DFT results

We ran HSE06 on r2SCAN geometries on an In atom (bonded to 5 O; 3.43 Å from the defect) at interstitial H (charge -1; as a hydroxyl; nearest metals Ga at 2.4 Å, Ga at 2.4 Å, Ga at 2.5 Å, In at 2.6 Å and Ga at 3.1 Å) in amorphous InGaO_x (In/Ga = 1/2) (remark: such values missed their lab check, which had only other elements; a learned potential made the glass; metals trap two of the electrons, and in HSE06 such forms are almost never as stable as charge +1; includes a lasting rearrangement of the glass) and found that its C_Q (e²qQ/h) of ¹¹⁵In is -229 MHz.

When an In atom (neighbours O at 2.15, 2.18, 2.20 and 2.33 Å; H at 1.74 Å; nearest metal Zn at 3.33 Å; 1.74 Å from the defect) at interstitial H (charge -1; as H on metal; nearest metals In at 1.7 Å, Zn at 2.2 Å, Ga at 3.0 Å, In at 3.1 Å and In at 3.5 Å) in amorphous 10:1:1 indium-gallium-zinc oxide is calculated with HSE06 on r2SCAN geometries (remark: such values missed their lab check, which had only other elements; a learned potential made the glass; usually not the lowest form at this charge; includes a lasting rearrangement of the glass), the C_Q (e²qQ/h) of ¹¹⁵In is -324 MHz and the η (EFG) is 0.36.

We ran r2SCAN on an In atom (bonded to 5 O; 3.22 Å from the defect) at an O vacancy with two H 4.1 and 4.2 Å away (charge 0; as two H on metals; the missing O was bonded to 4 In; the metals nearest to the vacant site are In at 2.3 Å, In at 2.6 Å, In at 2.6 Å, In at 2.8 Å and Zn at 3.0 Å) in amorphous InZnO_x (In/Zn = 1/2) (remark: such values missed their lab check, which had only other elements; a learned potential made the glass) and found that its C_Q (e²qQ/h) of ¹¹⁵In is -284 MHz and its η (EFG) is 0.69.

We ran r2SCAN on an In atom (with a share of the trapped electrons; neighbours O at 2.06, 2.24, 2.24 and 2.38 Å; nearest metal In at 3.19 Å; 3.72 Å from the defect) at interstitial H (charge -1; as a hydroxyl; nearest metals In at 2.6 Å, In at 2.7 Å, In at 2.7 Å, In at 2.8 Å and In at 2.9 Å) in In<sub>2</sub>O<sub>3</sub> in the amorphous phase (remark: such values missed their lab check, which had only other elements; a learned potential made the glass; it may ionize in a larger cell; metals trap two of the electrons, and in HSE06 such forms are almost never as stable as charge +1; includes a lasting rearrangement of the glass) and found that its C_Q (e²qQ/h) of ¹¹⁵In is -286 MHz and its η (EFG) is 0.36.